DFT results

Crystal, Symmetry, Method, Cell volume per atom [Å³/atom]
Y3Ni6N, Cm, r2SCAN, 15.0
ZnCoO2, P3m1, r2SCAN+U, 11.9
LaFeSnO5, Pbam, r2SCAN+U+rVV10, 13.1
MnRhO2(SeO3), Pmma, r2SCAN+U+rVV10, 13.1
Tl2Sn2TaO5, P21/c, r2SCAN, 19.4
TlPbOF, P4/nmm, r2SCAN+rVV10, 20.6
Ca3Co3Fe2O12, Ia-3d, r2SCAN+U, 11.7
NiSc3O6, R3, r2SCAN+U, 11.1
Mg2SnMoSe6, P1, r2SCAN+rVV10, 24.0
IrTeO6, R-3, r2SCAN, 11.3
V2MoO5, Cc, r2SCAN+U, 11.0
LaCu3O6, R-3, r2SCAN, 11.3